Computed values

- ZnWO₄ (zinc tungstate) in P2/c, (001) facet, 7.4 Å thick: DFT-PBE (remark: doubtful: it includes the strain energy of another functional's geometry) surface formation energy 0.93 J/m²
- ordered AlP₀.₅As₀.₅(112̄0) surface in R3m, 5.9 Å thick: revTPSS electron affinity (EA) 5.17 eV
- PdSeS in P2₁/c: RPBE DOS within ~0.4 eV of EF 0.225 states/eV per atom
- ordered InP₀.₆Sb₀.₄ in Cm, V_Sb[0] (site 2 of 2), 30-atom supercell: DFT-r2SCAN average outward displacement of the defect's nearest neighbors -0.401 Å, maximum host-atom displacement Δr_max 0.592 Å